DFT results

We ran LDA on a parallel bilayer of MgCl2 on HfS2 in AbC CaB stacking (sites lettered from the bottom, anions in capitals, strained to a common lattice) (remark: not checked against measurements) and found that its stacking energy relative to AbC AbC is 46.24 meV per unit cell, its van der Waals gap (distance between facing atomic planes) is 3.515 Å and its electrostatic potential difference (vacuum above minus vacuum below) is 119.3 mV.
When the reactant complex of the gas-phase protolysis RuO(OH)F3 + H2O → RuO(OH)2F2 + HF (singlet) is calculated with PW6B95-D3(BJ)//ωB97X-D3(BJ) (ωB97X-V for some structures) (remark: not checked against measurements), the enthalpy minus the summed enthalpies of the isolated reactants, all at 298 K is -37.3 kJ mol⁻¹.
We ran HSE06 on Mn on Al's site in Ga7AlAs8 in F-43m (an ordered alloy, with the pure elements as reservoirs) (remark: a hybrid suits this metal reservoir poorly; not checked against measurements) and found that its defect formation energy E^f for a mid-gap Fermi level is 0.35 eV, its equilibrium charge state for a mid-gap Fermi level is -1 e, its energy of formation for net charge 0 with the electron chemical potential at the VBM is 0.82 eV and its energy of formation for net charge -1 with the electron chemical potential at the VBM is 1.09 eV.
When a surface O atom (bonded to 2 Zn, and to In of the adsorbate; 0.2 Å above the adsorbate-free surface's top heavy atom) beside the adsorbed product of the step O-InEt2* + H2O → O-InEt(OH)* + C2H6 (earlier: InEt3 binds at O-H and loses Et as C2H6) on (0001) face of wurtzite-structure ZnO after hydroxylation, carrying 5.6 OH bridges per nm² (adsorbed at a surface density of 0.92 × 10¹⁴ per cm²) is calculated with r²SCAN ΔSCF on r²SCAN+rVV10 geometries (remark: its lab check passed, but had no case like this; the slab has an unscreened polarization field; the product may have lower forms), the final-state contribution to the O 1s core-level shift relative to the substrate peak is -0.04 eV.